Simulation summary

We ran r2SCAN on ordered Sn$_{0.5}$Ge$_{0.5}$O$_2$ (space group P2/c) and found that its lowest optical phonon at the zone centre (negative if imaginary) is 155.2 cm⁻¹, its mean electronic relative permittivity is 4.190 and its long-wavelength refractive index (mean over directions) is 2.047. When MoReTe$_4$ (space group P$\bar{6}$m2) is calculated with r2SCAN, the net moment is 0.17 μB per atom.